Calculated properties

crystal; space group; system; method; remark; result; experimental value
TaAuCuZn; F-43m; -; PBEsol; -; "density of states N(E) averaged over approximately E_F ± 0.2 eV 0.449 states/eV per atom; mean Fermi velocity ⟨v_F⟩ 4.661 10⁵ m/s; Hill shear modulus 21.77 GPa; VRH Young's modulus 62.80 GPa; elastic constant C11 183.0 GPa; elastic constant C12 180.0 GPa"; -
Al4NiLaGe2; R-3m; +2% (0001) biaxial strain; vdW-DF-C09; -; density of states N(E) averaged over approximately E_F ± 0.2 eV 0.250 states/eV per atom; -
Sn2GeSi; Fmm2; -; r2SCAN; -; density of states N(E) averaged over approximately E_F ± 0.2 eV 0.069 states/eV per atom; -
Ba2IrO4; I4/mmm; +2.4% shear strain between [100] and [001]; rMS-RPBEl; -; "density of states N(E) averaged over approximately E_F ± 0.2 eV 0.550 states/eV per atom; elastic strain energy 1.160 meV atom⁻¹; τ 1.008 GPa"; -
awaruite (FeNi3); -; -; LAK; -; "density of states N(E) averaged over approximately E_F ± 0.2 eV 0.525 states/eV per atom; mean Fermi velocity ⟨v_F⟩ 3.890 10⁵ m/s; spin polarization P close to the Fermi level -55.93 %; highest spin magnetic moment among all atomic sites 3.306 μB"; ordered moment = 2.99 μB (Cu3Au type, for Fe, ordered state)
CuVNb2; Ama2; -; HSE06; -; "density of states N(E) averaged over approximately E_F ± 0.2 eV 0.598 states/eV per atom; spin polarization P close to the Fermi level 21.16 %; highest spin magnetic moment among all atomic sites 1.565 μB"; -
Al5Rh4Ir; P4/m; -; mBEEF; -; density of states N(E) averaged over approximately E_F ± 0.2 eV 0.255 states/eV per atom; -
SnCoO2; P63/mmc; keeping the CrSnO2 lattice; HISS; -; density of states N(E) averaged over approximately E_F ± 0.2 eV 0.084 states/eV per atom; -
Mn2CaAs2; P-3m1; +3% (0001) biaxial strain; PBEsol; not the ground state; "density of states N(E) averaged over approximately E_F ± 0.2 eV 0.728 states/eV per atom; spin polarization P close to the Fermi level -15.76 %; highest spin magnetic moment among all atomic sites 2.454 μB; elastic strain energy 14.52 meV atom⁻¹; average of the two in-plane principal stresses (tension taken as positive) 3.845 GPa"; -
Pd3Mg2Sb; P-3m1; -; r2SCAN+SOC; -; density of states N(E) averaged over approximately E_F ± 0.2 eV 0.351 states/eV per atom; -
Hf3CN2; Immm; on the lattice of Ti3CN2; SCAN; -; density of states N(E) averaged over approximately E_F ± 0.2 eV 0.206 states/eV per atom; -
Mn3Ge; I4/mmm; -0.5% (100) biaxial strain; EV93; not the ground state; "density of states N(E) averaged over approximately E_F ± 0.2 eV 0.545 states/eV per atom; mean Fermi velocity ⟨v_F⟩ 3.022 10⁵ m/s; spin polarization P close to the Fermi level -29.95 %; highest spin magnetic moment among all atomic sites 1.981 μB"; unstrained Mn3Ge (D0_22, I4/mmm): ordered moment = 3.3 μB (for Mn, 298 K, composition Mn3.4Ge, site I, alternative solution)
Pt3Rh; Pm-3m; -; HSEsol; -; "density of states N(E) averaged over approximately E_F ± 0.2 eV 1.386 states/eV per atom; mean Fermi velocity ⟨v_F⟩ 3.820 10⁵ m/s"; -
RuHfY4; P4/mmm; keeping the Sc4HfRu lattice; LDA; -; density of states N(E) averaged over approximately E_F ± 0.2 eV 0.995 states/eV per atom; -
barium silicide (BaSi2); P6/mmm; uniaxially strained by +0.5% along [11-20]; LDA; -; "density of states N(E) averaged over approximately E_F ± 0.2 eV 0.558 states/eV per atom; mean Fermi velocity ⟨v_F⟩ 5.512 10⁵ m/s; elastic strain energy -0.011 meV atom⁻¹; uniaxial stress (tension positive) 0.022 GPa"; -
Sc2SiSe; P4/mmm; -; HSE06; -; "density of states N(E) averaged over approximately E_F ± 0.2 eV 0.169 states/eV per atom; mean Fermi velocity ⟨v_F⟩ 5.811 10⁵ m/s"; -